Computed values

trigonal Ti₃VC₂P₂ (P3̄m1, no. 164) (+1.2% uniaxial deformation along [0001]) was studied in DFT (r2SCAN), where its average transverse strain equals -0.373 %.

Within DFT (r2SCAN), rhombohedral W₆Cu₇ (R3̄m, no. 166) (+2% uniaxial deformation along [11̄00]) is found to have an average transverse strain of -0.716 %.

rhombohedral NaInO₂ (R3̄m, no. 166) (-2.4% uniaxial deformation along [11̄00]) was studied in hybrid DFT (HSE06), where its average transverse strain equals 0.618 %.

Within DFT (r2SCAN), NiAs-type AlAs (P6₃/mmc, no. 194) (+2% uniaxial deformation along [0001]) is found to have an average transverse strain of -0.618 %.

hexagonal Sc₃CoIn (P6₃/mmc, no. 194) (-0.8% uniaxial deformation along [11̄00]) was studied in DFT (r2SCAN), where its average transverse strain equals 0.238 %.

tetragonal Cr₈Ir (I4/mmm, no. 139) (-3% uniaxial deformation along [001]) was studied in DFT (r2SCAN), where its average transverse strain equals 0.769 %.

Within DFT (r2SCAN), tetragonal Hf₄MnRh₃ (P4/mmm, no. 123) (+2.4% uniaxial deformation along [110]) is found to have an average transverse strain of -0.753 %.

Within r²SCAN+D3(BJ), Nb3Te2 (I4/mmm) (+1.5% uniaxial strain along [110]) is found to have an average transverse strain of -0.348 %.

Within hybrid DFT (HSE06), rhombohedral Cd₄HgSe₂Te₃ (R3m, no. 160) (+1.2% uniaxial deformation along [112̄0]) is found to have an average transverse strain of -0.400 %.

trigonal Pt₃SSe₅ (P31m, no. 157) (+1% uniaxial deformation along [112̄0]) was studied in r²SCAN+D3(BJ), where its average transverse strain equals -0.541 %.

YGe2TaO8 (I-4m2) (+1.5% uniaxial strain along [001]) was studied in DFT (PBEsol), where its average transverse strain equals -0.470 %.

Within hybrid DFT (HSE06), HgZn5S5Se (P3m1) (-2.4% uniaxial strain along [0001]) is found to have an average transverse strain of 0.677 %.